When neutral aqueous hydrolysis of GaCl2(H2O)–PH2 (a cluster mimicking GaP) at the Ga–P bond (3 extra explicit H2O, pure water, hydrolysis reaction) is calculated with ωB97M-V/SMD//B3LYP-D4 (remark: this method missed its lab check; includes the metal's uptake of water; the metal may hold too few waters), the ΔG_RC relative to isolated reactants (T = 25 °C) is -4.7 kJ mol⁻¹, the ΔG(TS1) vs. separated reactants (H transfer, 25 °C) is 59.1 kJ mol⁻¹, the ΔG of INT relative to isolated reactants at 25 °C (bond uncleaved, no new non-water ligand on the metal) is 15.6 kJ mol⁻¹ and the Gibbs free energy of the product complex relative to the separated reactants at 25 °C is -7.6 kJ mol⁻¹.
When the aqueous oxidation of the Si-Si bond of Si(OH)-Si under the dimer of a nine-atom cage cut from Si(100) and capped with H (a cluster model of silicon) by HO2⁻ (multistep oxidation in 1 M etchant with 3 extra explicit solvent waters) is calculated with ωB97M-V/C-PCM//B3LYP-D4 (remark: this method missed its lab check), the ΔG_RC relative to isolated reactants (T = 25 °C) is -23.2 kJ mol⁻¹, the Gibbs free energy change at 25 °C from the separated reactants to transition state 1 (Si-O bond-forming step) is 6.8 kJ mol⁻¹, the Gibbs free energy change for forming the intermediate adduct from the separated reactants at 25 °C is -12.9 kJ mol⁻¹, the Gibbs free energy of TS2 (Si–O formation, Si–Si and O–O cleavage, H transfer) relative to the separated reactants at 25 °C is 4.1 kJ mol⁻¹ and the Gibbs free energy of the product complex relative to the separated reactants at 25 °C is -525.1 kJ mol⁻¹.
When the breaking of the Si-N bond by F⁻(aq) in silicon nitride modeled as the cluster Si(NHSiH3)(OH)2-NHSiH3 (3 additional explicit water molecules, 1 M etchant, associative mechanism) is calculated with ωB97M-V/C-PCM//B3LYP-D4 (remark: this method missed its lab check), the ΔG_RC relative to isolated reactants (T = 25 °C) is 16.9 kJ mol⁻¹, the Gibbs free energy change at 25 °C from the separated reactants to transition state 1 (Si-F bond-forming step) is 46.5 kJ mol⁻¹, the relative Gibbs energy of intermediate 1 (adduct, 25 °C, separated reactants = 0) is 27.4 kJ mol⁻¹, the G_rel of intermediate 2 (adduct, 25 °C, reference: reactants at infinite separation) is 55.3 kJ mol⁻¹, the relative Gibbs energy of TS3 (Si-N scission and H transfer, 25 °C, separated reactants = 0) is 67.5 kJ mol⁻¹ and the Gibbs free energy of the product complex relative to the separated reactants at 25 °C is 0.9 kJ mol⁻¹.
We ran ωB97M-V/SMD//B3LYP-D4 on Si-Si bond breaking in SiH(GeH3)(SiH3)-SiH3 (cluster model of SiGe, etchant: HF, solvent: water) (3 additional explicit water molecules, 1 M etchant, associative mechanism) (remark: this method missed its lab check) and found that its ΔG_RC relative to isolated reactants (T = 25 °C) is 30.5 kJ mol⁻¹, its Gibbs free energy change for forming the intermediate adduct from the separated reactants at 25 °C is 83.8 kJ mol⁻¹, its G_TS2 − ΣG(isolated reactants) at 25 °C (cleavage of the Si–Si bond and transfer of H) is 121.0 kJ mol⁻¹ and its Gibbs free energy of the product complex relative to the separated reactants at 25 °C is -40.9 kJ mol⁻¹.
We ran ωB97M-V/C-PCM//B3LYP-D4 on HF2⁻-induced Si–H bond rupture in Si(SiH3)2(OH)-H (a molecular model of silicon) in aqueous media (3 additional explicit water molecules, 1 M etchant, associative mechanism) (remark: this method missed its lab check) and found that its ΔG_RC relative to isolated reactants (T = 25 °C) is 19.7 kJ mol⁻¹, its Gibbs free energy change at 25 °C from the separated reactants to transition state 1 (Si-F bond-forming step) is 54.3 kJ mol⁻¹, its Gibbs free energy change for forming the intermediate adduct from the separated reactants at 25 °C is 29.2 kJ mol⁻¹, its free energy of the second transition state (Si–H bond breaking and hydrogen transfer) with respect to the isolated reactants at 25 °C is 51.8 kJ mol⁻¹ and its Gibbs free energy of the product complex relative to the separated reactants at 25 °C is -57.7 kJ mol⁻¹.
We ran ωB97M-V/C-PCM//B3LYP-D4 on the aqueous reaction of HF with the hydrogen-terminated Si10 cage that cleaves the Si(OH)F-Si bond at an edge site representing the (100) surface (3 additional explicit water molecules, 1 M etchant, associative mechanism) (remark: this method missed its lab check) and found that its ΔG_RC relative to isolated reactants (T = 25 °C) is 19.3 kJ mol⁻¹, its Gibbs energy change at 25 °C on going from the separated reactants to transition state 1 (Si-F formation accompanied by 2 H transfers) is 48.1 kJ mol⁻¹, its relative Gibbs energy of intermediate 1 (adduct, 25 °C, separated reactants = 0) is 33.9 kJ mol⁻¹, its ΔG‡ of TS2 (Si–Si scission, 25 °C) measured from the separated reactants is 66.1 kJ mol⁻¹, its Gibbs energy of the 2nd intermediate with respect to the infinitely separated reactants at 25 °C (bond ruptured, new group attached to the centre) is 55.8 kJ mol⁻¹ and its Gibbs free energy of the product complex relative to the separated reactants at 25 °C is -83.3 kJ mol⁻¹.
We ran ωB97M-V/SMD//B3LYP-D4 on the aqueous cleavage of the Si-O bond of Si(OH)2-O in the ring Si(OH)2O(SiH2O)3 (a cluster model of SiO2) by HF2⁻ (3 additional explicit water molecules, 1 M etchant, associative mechanism) (remark: this method missed its lab check) and found that its ΔG_RC relative to isolated reactants (T = 25 °C) is 13.2 kJ mol⁻¹, its Gibbs free energy change at 25 °C from the separated reactants to transition state 1 (Si-F bond-forming step) is 38.6 kJ mol⁻¹, its Gibbs free energy change for forming the intermediate adduct from the separated reactants at 25 °C is 25.0 kJ mol⁻¹, its Gibbs free energy of TS2 (Si–O bond cleavage with H transfer) relative to the separated reactants at 25 °C is 36.6 kJ mol⁻¹ and its Gibbs free energy of the product complex relative to the separated reactants at 25 °C is 16.0 kJ mol⁻¹.
We ran PBE0-D3(BJ)/SMD//B3LYP-D4 on Si(CH3)(OH)2–OSiH3 + H3O⁺(aq) (Si–O acid hydrolysis, low-k OSG cluster model) (3 additional explicit water molecules, 1 M etchant, associative mechanism) (remark: this method missed its lab check; probably too high, as the hydronium must stay beside the bond) and found that its ΔG_RC relative to isolated reactants (T = 25 °C) is 23.6 kJ mol⁻¹, its Gibbs energy change at 25 °C on going from the separated reactants to transition state 1 (Si-O formation accompanied by 2 H transfers) is 87.1 kJ mol⁻¹, its Gibbs free energy change for forming the intermediate adduct from the separated reactants at 25 °C is 87.5 kJ mol⁻¹, its Gibbs free energy of TS2 (Si–O bond cleavage with H transfer) relative to the separated reactants at 25 °C is 86.7 kJ mol⁻¹ and its Gibbs free energy of the product complex relative to the separated reactants at 25 °C is 36.1 kJ mol⁻¹.
When Si–Si bond cleavage in the silicon cluster model SiH2(SiH3)-SiH3 by HF with HCl in aqueous solution (microsolvated by 3 additional H2O, c(preassociated etchant) = 1 mol/L, direct path without an adduct) is calculated with r2SCAN-D4/SMD//B3LYP-D4 (remark: this method missed its lab check; a structure keeps a stray imaginary mode), the ΔG_RC relative to isolated reactants (T = 25 °C) is 31.8 kJ mol⁻¹.
We ran LC-ωPBE-D3(BJ)/SMD//B3LYP-D4 on the aqueous cleavage of the B-O bond of B(OH)2-OSi(OH)3 (a cluster model of borosilicate glass) by water (helped by H2PO4⁻) (3 additional explicit water molecules, 1 M etchant, associative mechanism) (remark: this method missed its lab check) and found that its ΔG_RC relative to isolated reactants (T = 25 °C) is 6.6 kJ mol⁻¹, its Gibbs free energy change at 25 °C from the separated reactants to transition state 1 (B-O bond-forming step) is 25.1 kJ mol⁻¹, its relative Gibbs energy of intermediate 1 (adduct, 25 °C, separated reactants = 0) is 9.5 kJ mol⁻¹, its Gibbs energy ΔG of transition state 2 (transfer of hydrogen) relative to the infinitely separated reactants at 25 °C is 9.2 kJ mol⁻¹, its G_rel of intermediate 2 (adduct, 25 °C, reference: reactants at infinite separation) is 8.7 kJ mol⁻¹ and its relative Gibbs energy of TS3 (B-O scission and H transfer, 25 °C, separated reactants = 0) is 26.5 kJ mol⁻¹.
When aqueous Si-Si hydrolysis in SiGeSn modeled as the Si(SiH3)(SnH3)(OH)-SiH3 cluster (+3 explicit H2O, pure H2O, direct, no adduct) is calculated with ωB97M-V/C-PCM//B3LYP-D4 (remark: this method missed its lab check), the ΔG_RC relative to isolated reactants (T = 25 °C) is 18.7 kJ mol⁻¹, the ΔG(TS1) vs. separated reactants (Si-O forms, Si-Si breaks, H transfer, 25 °C) is 128.4 kJ mol⁻¹, the relative free energy of the post-cleavage intermediate carrying a new group on its center (25 °C, sum of isolated reactants set to zero) is 110.2 kJ mol⁻¹, the ΔG‡ of TS2 (2 H transfers) measured from the separated reactants at 25 °C is 126.6 kJ mol⁻¹ and the Gibbs free energy of the product complex relative to the separated reactants at 25 °C is -71.6 kJ mol⁻¹.
We ran DLPNO-CCSD(T)/CBS//B3LYP-D4 plus ωB97M-V/SMD solvation on the aqueous cleavage of the Si-Si bond of SiH2(OH)-SiH2SiH3 (a cluster model of silicon) by HF (3 further explicit waters, etchant at 1 mol/L, associative path) (remark: this method missed its lab check) and found that its ΔG_RC relative to isolated reactants (T = 25 °C) is 25.7 kJ mol⁻¹, its G_rel of the Si–F bond-forming, H-transfer transition state TS1 (25 °C, zero at separated reactants) is 68.0 kJ mol⁻¹, its relative Gibbs energy of intermediate 1 (adduct, 25 °C, separated reactants = 0) is 59.1 kJ mol⁻¹, its ΔG‡ of TS2 (Si–Si scission, 25 °C) measured from the separated reactants is 86.7 kJ mol⁻¹, its Gibbs energy of the 2nd intermediate with respect to the infinitely separated reactants at 25 °C (bond ruptured, new group attached to the centre) is 70.4 kJ mol⁻¹ and its Gibbs free energy of the product complex relative to the separated reactants at 25 °C is -93.5 kJ mol⁻¹.
When the reaction in which OH⁻ cleaves the B–F bond of [BF3-F]⁻ dissolved in water (3 more waters included explicitly, 1 mol dm⁻³ etchant, proceeds directly with no adduct) is calculated with PBE0-D3(BJ)/SMD//B3LYP-D4 (remark: this method missed its lab check; continuum solvation is poor at so high a charge), the ΔG_RC relative to isolated reactants (T = 25 °C) is 35.9 kJ mol⁻¹, the Gibbs energy of activation Δ‡G at 25 °C referenced to the separated reactants (B–O bond making, B–F bond breaking, hydrogen transfer) is 199.0 kJ mol⁻¹ and the Gibbs free energy of the product complex relative to the separated reactants at 25 °C is -4.6 kJ mol⁻¹.
We ran r2SCAN-D4/SMD//B3LYP-D4 on the aqueous cleavage of the Sb-O bond of Sb(OH)2-OSb(OH)2 (a cluster model of the native oxide of a III-V compound of Sb) by F⁻ (3 further explicit waters, etchant at 1 mol/L, associative path) (remark: this method missed its lab check) and found that its ΔG_RC relative to isolated reactants (T = 25 °C) is 18.7 kJ mol⁻¹, its Gibbs free energy change at 25 °C from the separated reactants to transition state 1 (Sb-F bond-forming step) is 21.1 kJ mol⁻¹, its relative Gibbs energy of intermediate 1 (adduct, 25 °C, separated reactants = 0) is 12.4 kJ mol⁻¹, its ΔG‡ of TS2 (2 H transfers) measured from the separated reactants at 25 °C is 42.3 kJ mol⁻¹, its G_rel of intermediate 2 (adduct, 25 °C, reference: reactants at infinite separation) is 41.8 kJ mol⁻¹ and its Gibbs free energy of TS3 (H transfer) relative to the separated reactants at 25 °C is 42.0 kJ mol⁻¹.
We ran LC-ωPBE-D3(BJ)/SMD//B3LYP-D4 on the reaction of the HF2⁻ anion with SiH2(OH)–SnH3 (model compound for SiGeSn) that cleaves the Si–Sn linkage in water (3 more waters included explicitly, 1 mol dm⁻³ etchant, proceeds directly with no adduct) (remark: this method missed its lab check) and found that its ΔG_RC relative to isolated reactants (T = 25 °C) is 21.2 kJ mol⁻¹, its Gibbs energy of the first transition state relative to the separated reactants (Si-F forms, Si-Sn breaks and 2 H transfers, 25 °C) is 61.3 kJ/mol, its Gibbs energy of the first intermediate relative to the separated reactants (with the bond broken and a new group on the center, 25 °C) is 19.5 kJ/mol, its ΔG(separated reactants → TS2) for Si–F bond formation with transfer of H at 25 °C is 39.6 kJ mol⁻¹, its Gibbs energy of the 2nd intermediate with respect to the infinitely separated reactants at 25 °C (bond ruptured, new group attached to the centre) is 18.8 kJ mol⁻¹ and its relative free energy ΔG of the bond-cleaved intermediate Int3 bearing a new group on the centre at 25 °C (separated reactants taken as zero) is 8.7 kJ mol⁻¹.
We ran ωB97M-V/SMD//B3LYP-D4 on the aqueous cleavage of the Si-N bond of SiF3-N(SiH3)2 (a cluster model of silicon nitride) by HF with H3O⁺ (3 further explicit waters, etchant at 1 mol/L, its parts already together, associative path) (remark: this method missed its lab check) and found that its ΔG_RC relative to isolated reactants (T = 25 °C) is 31.3 kJ mol⁻¹, its G_rel of the Si–F bond-forming, H-transfer transition state TS1 (25 °C, zero at separated reactants) is 44.9 kJ mol⁻¹, its relative Gibbs energy of intermediate 1 (adduct, 25 °C, separated reactants = 0) is 28.1 kJ mol⁻¹, its Gibbs energy ΔG of transition state 2 (transfer of hydrogen) relative to the infinitely separated reactants at 25 °C is 36.1 kJ mol⁻¹, its G_rel of intermediate 2 (adduct, 25 °C, reference: reactants at infinite separation) is -1.0 kJ mol⁻¹ and its Gibbs free energy change from the isolated reactants to transition state 3 (silicon–nitrogen bond scission) at 25 °C is 8.3 kJ mol⁻¹.